First-principles data

(110) surface of molybdenum with a 2×1 superstructure of oxygen in threefold hollows at half-monolayer coverage, surface Mo atom (bonded to O and 10 Mo, and to N of the adsorbate; 1.1 Å below the adsorbate-free surface's top heavy atom) beside intact adsorbed imidazole, surface coverage 0.89 nm⁻² by r2SCAN ΔSCF on r2SCAN+rVV10 geometries (remark: its lab check passed, but had no case like this; at best metastable, as a reacted form is lower) -> binding energy Eb of the molybdenum 3d5/2 level with respect to the Fermi energy after calibration to one experimental line 228.12 eV, Mo 3d5/2 BE shift from the substrate signal 0.23 eV, initial-state term of ΔEB(Mo 3d5/2) relative to the substrate line 0.36 eV, final-state term of ΔEB(Mo 3d5/2) relative to the substrate peak -0.13 eV